DFT results

Q: What does PBEsol give for the band of the Si-Si stretch of SiH bonded to two Cl and Si (mixed with the motion of the slab's own bonds; symmetric Si-Cl stretch of Cl bonded to Si; one mode per cell) at the reacting site after the step SiH2Cl2(g) → SiHCl2* + H* (at the two atoms of one dimer (bare Si and bare Si)) on Si(001)-2×1 surface without adsorbates (slab model with a cell area of 2.4 nm²) (remark: the product may have lower forms)?
A: The harmonic vibrational frequency is 437 cm^-1.

Task: estimate the r²SCAN+rVV10//rev-vdW-DF2 result for the reaction Ta(N(CH3)2)2N* → Ta(N(CH3)2)2* + N* on N-terminated ε-TaN(10-11) (remark: the same calculation in rev-vdW-DF2 missed its lab check; the saddle has no imaginary mode on a rigid slab).
Answer: activation barrier relative to the adsorbed reactant 1.78 eV

Task: estimate the rev-vdW-DF2 result for TiCp2 adsorbed on N/Ti-terminated TiN(100).
Answer: adsorbate net charge from Bader charge analysis 0.03 e, Δφ on adsorption at 1.34 nm² per adsorbate -0.10 eV and maximum harmonic vibrational wavenumber of the adsorbate 3165 cm^-1

Q: What does r2SCAN give for a Ga atom (bonded to 5 O; 3.44 Å from the defect) at an O vacancy holding one H (charge -1; as H on metal; the missing O was bonded to 3 Ga; nearest metals Ga at 1.8 Å, Ga at 1.9 Å, Ga at 2.3 Å, Zn at 3.1 Å and Zn at 3.2 Å) in Ga-Zn-O in the amorphous phase (Ga:Zn at. ratio 1:1) (remark: such values missed their lab check; a learned potential made the glass; metals trap two of the electrons, and in HSE06 such forms are almost never as stable as charge +1)?
A: The ⁷¹Ga C_Q is 15.1 MHz and the EFG tensor asymmetry is 0.32.

Task: estimate the CCSD(T)//ωB97X-D3(BJ) result for the gas-phase dissociation CH2ClI → CH2Cl + I (remark: not checked against measurements).
Answer: bond cleavage energy at 0 K 2.06 eV

Task: estimate the HSE06 result for the (V_Ga–Fᵢ) defect complex in wurtzite GaN (#186) (charge -1, spin 1/2, about C1 symmetry, nucleus: Ga with 4 N at 1.93 to 1.95 Å, 1.93 Å from the atom with the most spin).
Answer: integrated spin magnetization in the atom's Voronoi volume -0.003 electrons, Ns↑ − Ns↓ in the atom's PAW sphere -0.005 electrons, Np↑ − Np↓ in the atom's PAW sphere -0.011 electrons and d-projected spin magnetization within the atom's PAW sphere 0.010 electrons

Task: estimate the r²SCAN+rVV10 result for the reaction Y-O + H2O → Y-OH + H-O of one molecule with one Y-O bond in non-crystalline Y₂O₃ (one site picked for a low TS, d(Y–O) = 3.91 Å, CN(attacked Y) = 5 O, CN(leaving O) = 3 Y, ∠Y–O–Y = 81°, 89°, 136° to the bond) (remark: a learned potential made the glass; the molecule falls apart with no barrier; the attacked bond doesn't fully break).
Answer: computed Γ-point band gap of the product supercell 4.20 eV

Q: What does HSE06 on r²SCAN geometries give for a Zn atom (neighbours O at 1.98, 1.98, 2.00 and 2.27 Å; nearest metal Ga at 2.83 Å; 2.04 Å from the defect) at an O vacancy (charge +1; the missing O was bonded to 1 In and 2 Zn; nearest metals Zn at 2.0 Å, Zn at 2.3 Å, In at 2.3 Å, Ga at 3.3 Å and Ga at 3.5 Å) in a-InGaZnO (In:Ga:Zn = 1:1:2) (remark: not checked against measurements; a learned potential made the glass; it may ionize in a larger cell; the isotropic part lacks core polarization; this form is never the stable one in HSE06)?
A: The A_iso(⁶⁷Zn) is 68.2 MHz, the smallest-magnitude ⁶⁷Zn A-tensor principal component is 66.4 MHz, the intermediate-magnitude ⁶⁷Zn A-tensor principal component is 67.2 MHz and the ⁶⁷Zn hyperfine principal value (largest in magnitude) is 70.9 MHz.

Q: What does transition-state theory on r²SCAN+rVV10 give for the reaction O-H* + Si(nPr)(OMe)3 → O-Si(nPr)(OMe)2* + MeOH (Si(nPr)(OMe)3 = trimethoxy(propyl)silane) on a-Ta₂O₅ (4.7 OH/nm²) (cell footprint 1.27 nm², gas pressure set to 10 Pa) (remark: this method missed its lab check on sticking probabilities; one patch of a glass that a learned potential made; the saddle may be that of another motion; the slab has a lower form)?
A: The Arrhenius activation energy of the reaction from the adsorbed state at 250 °C is 1.10 eV, the log10 of the attempt frequency for reaction from the adsorbed state in s⁻¹ at 250 °C is 13.1, the lg(k/s⁻¹) for the reaction starting from the adsorbed state, 250 °C is 2.4 and the log10 of the reaction probability at 250 °C is -4.7.

Task: estimate the DD-PBE0 on HSE06 geometries result for a C_O center in periclase (MgO) (charge +3, spin 1/2, about Cs symmetry, nucleus: O with 1 C at 1.43 Å and 5 Mg at 2.11 to 2.41 Å, 1.43 Å from the atom with the most spin, mean of 2 alike) (remark: this charge is never the stable one).
Answer: ¹⁷O Fermi contact term -16.8 MHz, electron–nuclear dipolar coupling constant T for ¹⁷O (A∥ = A_iso + 2T) -18.1 MHz, oxygen-17 quadrupole coupling constant (QCC) -8.40 MHz and integrated spin magnetization in the atom's Voronoi volume 0.097 electrons

Q: What does HSE06 give for a Ge dangling bond (backed by two Ge and one Si) near the interface of SiO2 on relaxed Si0.25Ge0.75(001) (0.5 Å into the Si0.25Ge0.75 from interface 2) (remark: one site in one model; this method failed its lab check on Si and SiC)?
A: The E(0/-1) − EV, with EV of Si₀.₂₅Ge₀.₇₅ is 0.01 eV, the (0/-1) charge transition level below the CBM of Si₀.₂₅Ge₀.₇₅ is 0.82 eV, the Et − Ev (0/-1), a-SiO₂ is 4.40 eV and the trap depth below the conduction band of amorphous SiO₂, 0/-1 transition is 3.08 eV.

Q: What does r2SCAN give for an ordered alloy with Y on 1 of 2 Al sites in AlN (P63mc) (wurtzite structure, neutral AlYN2 cell of symmetry P3m1, Y fills whole (0001) planes, in tension along [0001], other stresses relaxed)?
A: The volume change at 1% tensile strain is 0.2 %, the volume change at 2.5% tensile strain is 0.7 %, the volume change at 5% tensile strain is 1.5 %, the volume change at 7.5% tensile strain is 2.5 %, the volume change at 10% tensile strain is 3.7 % and the volume change at 12.5% tensile strain is 5.2 %.

Task: estimate the DD-PBE0 on HSE06 geometries result for Os on Si's site in α-quartz SiO2 (P3221) (charge +1, spin 1/2, about C2 symmetry, nucleus: O with 1 Si at 1.67 Å and 1 Os at 1.80 Å, 1.8 Å from the atom with the most spin, mean of 2 alike).
Answer: ¹⁷O Fermi contact term -7.46 MHz, electron–nuclear dipolar coupling constant T for ¹⁷O (A∥ = A_iso + 2T) -15.3 MHz, oxygen-17 quadrupole coupling constant (QCC) -5.63 MHz and integrated spin magnetization in the atom's Voronoi volume 0.076 electrons

Q: What does r²SCAN on r²SCAN+rVV10 geometries give for the reaction Si-CH3 + H2O → Si-OH + CH4 of one molecule with one Si-CH3 bond in porous low-k organosilicate glass (SiCOH) with two methyl groups per three Si atoms (simulated as Si₂₇C₁₈O₄₅H₅₄) (search over bonds of this kind, lowest result) (remark: the same calculation in r2SCAN+rVV10 missed its lab check on reaction energies; the glass is a bond-switching model)?
A: The reaction energy (relative to the gas-phase molecule and pristine glass, by-product in the gas phase, negative if exothermic) is -1.36 eV.

Q: What does r²SCAN ΔSCF on HSE06 geometries give for a Si atom (bonded to 4 N at 1.72 to 1.88 Å; 2.3 Å from the defect's centre; 3.6 Å into the amorphous Si3N4 from the interface) at interstitial H (charge +1; 1.5 Å into the amorphous Si3N4 from the interface) in a stack of Si₃N₄-on-silicon system with (001) substrate orientation (remark: atoms' shifts narrowly missed their lab check; one small model of the interface; the frozen core made Si's shifts 12% too large in test molecules)?
A: The change in the same atom's Si 2p binding energy on introducing the defect is 1.02 eV.

Q: What does r²SCAN-D4/SMD//B3LYP-D4 give for Si–O scission (cluster: Si(CH₃)(OH)₂-OSiH₃, model for: low-k OSG, etchant: aq. HF₂⁻) (1 M etchant, 3 more waters treated explicitly, associative channel) (remark: this method missed its lab check; the change with temperature is unreliable)?
A: The log₁₀(k_TST/s⁻¹) per bond (80 °C, [etchant] = 1 M) is 4.1.

Q: What does r²SCAN+rVV10 give for RuO₄ on a β-Si₃N₄(0001) substrate with NH₂ and NH areal densities of 6.0 and 6.0 nm⁻², respectively (molecular adsorption, coverage 0.67 nm⁻²) (remark: not checked against measurements; the gap nearly closes, so it's sensitive to the cell and method)?
A: The binding energy to the surface (negative if bound) is -0.65 eV.

Q: What does optB86b-vdW on r²SCAN geometries give for Zr migration by the vacancy mechanism in TiAl3 (I4/mmm) (on Al's site, paired with a vacancy of Al) (remark: not checked against measurements; an upper bound; activation energies built on it missed their lab check)?
A: The migration energy in the (001) plane is 1.68 eV, the upper bound on the barrier to 3D long-range migration, Em is 2.31 eV and the highest saddle-point energy for solute jumps, relative to the most stable solute–vacancy pair is 1.19 eV.

Q: What does ωB97M-V/SMD//B3LYP-D4 give for the second intermediate in the aqueous cleavage of the Si-N bond of Si(NH2)3-N(CH3)2 (a cluster model of SiCN) by F⁻ (3 further explicit waters, etchant at 1 mol/L, associative path; at this point: adduct)?
A: The Wiberg bond index of the Si–N bond to the leaving group is 0.39, the IAO net charge q(Si) of the central atom is 1.75 e, the IAO charge q(N) of the leaving atom is -0.49 e and the Wiberg bond order (WBO) of the new silicon–fluorine bond is 0.47.

Task: estimate the r²SCAN+rVV10//rev-vdW-DF2 result for the CH₃C(N)NCHO + O → CH₃C(N)NCO + OH reaction with all species adsorbed on Cu(111) (remark: the same calculation in rev-vdW-DF2 missed its lab check).
Answer: ETS − EIS, with the reactants adsorbed separately as the initial state 1.44 eV

Q: What does r²SCAN-D4//ωB97X-D3(BJ) give for the gas-phase dissociation SnH2Et → SnHEt + H (remark: not checked against measurements)?
A: The bond cleavage energy at 0 K is 2.14 eV.

Task: estimate the a collision-limit estimate on ωB97M-V//PBE0-D3(BJ) result for the gas-phase reaction NbEt5 → NbEt4 + Et (remark: not checked against measurements).
Answer: log10 of the upper-bound first-order rate constant (s⁻¹) in the high-pressure limit at 200 °C 2.5, log10 of the upper-bound first-order rate constant (s⁻¹) in the high-pressure limit at 300 °C 5.8 and log10 of the upper-bound first-order rate constant (s⁻¹) in the high-pressure limit at 400 °C 8.1

Q: What does HSE06-D3//r²SCAN+rVV10 give for acetylacetone (enol) adsorbed on bare anatase TiO2(101) (molecular adsorption, coverage 0.86 nm⁻²)?
A: The binding energy to the surface (negative if bound) is -1.33 eV.

Task: estimate the HSE06 result for tetragonal (P42/nmc) HfO2 with Al on 6.25% of the cation sites and compensating vacancies on 1.56% of the O sites, with the dopants filling adjacent cation planes in turn, normal to the polar phase's b axis (stress-free, Hf30Al2O63 cell) (remark: the same calculation in r2SCAN+rVV10 missed its lab check; the tetragonal cell is distorted, and is tetragonal only on average; the cell is held, and may deform if free; linear only in small fields).
Answer: average low-frequency dielectric constant at constant strain 34.9, minimum principal value of the static relative permittivity tensor at fixed strain 20.2, intermediate principal component of the static permittivity tensor (clamped) 40.2 and largest principal static relative permittivity ε^S 44.2

Q: What does transition-state theory on ωB97M-V//r²SCAN+rVV10 give for bis(cyclopentadienyl)ruthenium adsorbed on a-Al₂O₃ (7.2 OH/nm²) (1.11 nm² periodic slab model) (remark: not checked against measurements; one patch of a glass that a learned potential made; the slab has a lower form)?
A: The Arrhenius activation energy for molecular desorption (250 °C) is 0.85 eV, the log10[k_des,mol (s⁻¹)] at 150 °C is 6.3, the log10[k_des,mol (s⁻¹)] at 250 °C is 8.2, the log10[k_des,mol (s⁻¹)] at 350 °C is 9.5 and the log10[k_des,mol (s⁻¹)] at 450 °C is 10.4.

Task: estimate the r2SCAN result for the Σ93 (825)[11-2] symmetric tilt grain boundary in fcc Al (remark: not checked against measurements).
Answer: W_sep 1.62 J/m2

Task: estimate the HSE06 (partly with r²SCAN force constants) + T-matrix and Boltzmann transport result for Cl on N's site in BN (F-43m) (charge +1, 1 unpaired electron, no free-carrier scattering, 1e20 defects/cm³, 300 K, relaxation-time approximation) (remark: the same calculation in r2SCAN missed its lab check on dopants that give free carriers; the defect's scattering is probably a little low; leaves out scattering by the defect's spin or reorientation).
Answer: cut-off frequency below which phonon modes account for 50% of the lattice heat conduction 6.3 THz and cutoff phonon mean free path for 50% accumulation of κ_lat 620 nm

Q: What does LAK on r²SCAN geometries give for an O atom (bonded to 1 In, 2 Ga and 1 Zn; to 1 In, 1 Ga and 1 Zn without the defect; 3.20 Å from the defect) at an O vacancy (charge 0; the missing O was bonded to 1 In, 1 Ga and 2 Zn; nearest metals Zn at 1.7 Å, Zn at 1.7 Å, Ga at 1.7 Å, In at 2.4 Å and In at 3.4 Å) in amorphous phase of InGaZnO₄ (270 K/ps quench) (remark: such values missed their lab check; a learned potential made the glass; includes a lasting rearrangement of the glass)?
A: The C_Q (e²qQ/h) of ¹⁷O is 2.65 MHz.

Q: What does ωB97M-V//ωB97X-D3(BJ) give for the gas-phase dissociative electron attachment e⁻ + PhOMe → OPh⁻ + CH3 (parent molecule: anisole) (remark: not checked against measurements)?
A: The thermochemical threshold at 0 K is 0.53 eV.

Q: What does r²SCAN + T-matrix and Boltzmann transport give for a Cuᵢ center in zincite (ZnO) (BTE-RTA, T = 300 K, q = +1, n_def = 1e20 cm⁻³, carrier-phonon scattering not included) (remark: this method missed its lab check on dopants that give free carriers; the defect's scattering is probably a little low)?
A: The cut-off frequency below which phonon modes account for 50% of the lattice heat conduction is 2.3 THz and the cutoff phonon mean free path for 50% accumulation of κ_lat is 45 nm.

Task: estimate the r2SCAN result for nickel silicide (NiSi) (#62) (MnP structure, setting with c > a > b).
Answer: Bader charge of Si (on the site beside 6 Ni and 2 Si) 0.55 e and Bader charge of Ni (on the site beside 6 Si and 4 Ni) -0.55 e

Task: estimate the PBEsol result for gadolinium-doped wurtzite AlN (16.7% of cation sites) ((0001) thin film under +1% biaxial strain, one quasirandom Al₄₀Gd₈N₄₈ supercell, monodomain state) (remark: not checked against measurements).
Answer: elastic stiffness coefficient c11 (Voigt notation) 283 GPa, elastic stiffness coefficient c12 (Voigt notation) 123 GPa, elastic stiffness coefficient c13 (Voigt notation) 111 GPa, elastic stiffness coefficient c33 (Voigt notation) 259 GPa and elastic stiffness coefficient c44 (Voigt notation) 90 GPa